Simulation summary

With r2SCAN meta-GGA, we obtain for HfNbC (space group Pmn21, orthorhombic) an E_form of -0.63 eV/atom.
Calculations on Al8BC6N (space group P3m1, trigonal) with r2SCAN+rVV10 yield an E_form of -0.34 eV/atom.
Calculations on pyrite-type cobalt ditelluride with r2SCAN+rVV10 yield an E_form of -0.18 eV/atom. In experiments on CoTe2 (Pnnm), the formation enthalpy is -19.5 kcal/mol, or -0.282 eV/atom (measured at 603-723 K, corrected to 298 K with estimated heat capacity change, emf cell).
Calculations on Mn4IrSi3N8 (space group P-4, tetragonal) with r2SCAN meta-GGA yield an E_form of -0.68 eV/atom.
With HSE06 hybrid DFT, we obtain for BaYO(BO3) (space group P21/c) an E_form of -3.17 eV/atom.
Calculations on LaNiAl3 (space group I4mm, tetragonal) with r2SCAN meta-GGA yield an E_form of -0.57 eV/atom.
With r2SCAN meta-GGA, we obtain for Sc11Ag15Ge21 (space group Pmm2, orthorhombic) (no spin) an E_form of -0.36 eV/atom.
Calculations on Ba3Ti3H2O6 (space group Cmcm, orthorhombic) with r2SCAN meta-GGA yield an E_form of -2.58 eV/atom.
Calculations on CdGaAsO (space group R-3, rhombohedral) with r2SCAN+rVV10 yield an E_form of -0.94 eV/atom.
With HSE06 hybrid DFT, we obtain for BaLaMnF7 (space group P21/c, monoclinic) an E_form of -3.81 eV/atom.
With r2SCAN meta-GGA, we obtain for Ba3B2Te6 (space group R-3c, rhombohedral) an E_form of -0.98 eV/atom.
Calculations on Pd5As3 (space group Amm2, orthorhombic) with r2SCAN+rVV10 yield an E_form of -0.33 eV/atom.
With r2SCAN+U, we obtain for Zn3VO5 (space group P21, monoclinic) an E_form of -1.90 eV/atom.
With r2SCAN meta-GGA, we obtain for ScNi2Al2Si (space group P6/mmm) an E_form of -0.67 eV/atom.
Calculations on GeTaWS7 (space group Pmc21, orthorhombic) with r2SCAN+rVV10 yield an E_form of -0.53 eV/atom.
Calculations on Zr2AgSi (space group P4/n, tetragonal) with r2SCAN meta-GGA yield an E_form of -0.51 eV/atom.
Calculations on Ni6TeO6F6 (space group R-3, rhombohedral) with r2SCAN meta-GGA yield an E_form of -1.63 eV/atom.
With r2SCAN meta-GGA, we obtain for rock salt barium monotelluride an E_form of -2.12 eV/atom. Measurements on it find a formation enthalpy of -64.4 kcal/mol (298 K).
With DFT (PBEsol), we obtain for CoCu (space group P-3m1, trigonal) an E_form of 0.05 eV/atom.
Calculations on ScC3Bi4 (space group R3m, rhombohedral) with r2SCAN+rVV10 yield an E_form of -0.15 eV/atom.
Calculations on Lu8O11 (space group P212121, orthorhombic) (no spin) with r2SCAN meta-GGA yield an E_form of -3.69 eV/atom.
Calculations on Bi2RuO5 (space group P1, triclinic) with r2SCAN+rVV10 yield an E_form of -1.27 eV/atom.
Calculations on HgCd3Te4 (space group P-43m, cubic) with r2SCAN+rVV10 yield an E_form of -0.43 eV/atom.
Calculations on Li3MnGe4As2 (space group Pmmn) with r2SCAN meta-GGA yield an E_form of -0.30 eV/atom.